Calculations on BiCd4AsCl2 in P3m1 (superlattice with 1/1 periodicity) with r²SCAN (remark: doubtful: it includes the strain energy of another functional's geometry) yield a formation energy per atom of -0.4 eV/atom.

With LDA, we obtain for NaLiZn3Te4 in F-43m (2 + 2 superlattice) a formation energy per atom of -0.5 eV/atom.

Calculations on ZnCdSeTe in R3m with GGA-PBEsol yield a formation energy per atom of -0.5 eV/atom.

With GGA-PBE, we obtain for TaNbN2 in P-6m2 (remark: doubtful: it includes the strain energy of another functional's geometry) a formation energy per atom of -1.1 eV/atom.

Calculations on ZrHf3SiCN2 in Pm (superlattice with 1/1 periodicity) with GGA-PBE (remark: doubtful: it includes the strain energy of another functional's geometry) yield a formation energy per atom of -1.0 eV/atom.

Calculations on PdNiCo2GeSi3 in Pm (superlattice with 1/1 periodicity) with r²SCAN (remark: doubtful: it includes the strain energy of another functional's geometry) yield a formation energy per atom of -0.4 eV/atom.

With GGA-PBEsol, we obtain for EuSrSi4 in I-4m2 a formation energy per atom of -0.5 eV/atom.

Calculations on cadmium diarsenide (CdAs2) in I4122 with GGA-PBEsol yield a formation energy per atom of 0.0 eV/atom. Measurements on it find a formation enthalpy of -4.2 kcal/mol (298 K).